PBE predicts that neutral H at an interstitial site (H$_{i}$) in Cu3Au-type Rh$_3$Hf (supercell of 32 atoms, under rhodium-rich conditions) has a formation energy of -0.45 eV.
MACE-MPA-0 (machine-learned potential) predicts that the neutral N vacancy (VN) in rock-salt InN (supercell of 32 atoms, under nitrogen-rich conditions) has a formation energy of 0.91 eV.
PET-OMat-S (machine-learned potential) gives neutral antisite Cd on the In sublattice (CdIn) in GaInCdO$_4$ in Imma (supercell size: 28 atoms, reference: pure elements) a formation energy of 2.67 eV.
PBEsol gives the neutral Be vacancy (VBe) in NiBe$_4$Si in F$\bar{4}$3m (supercell size: 24 atoms, reference: pure elements) a formation energy of 0.15 eV.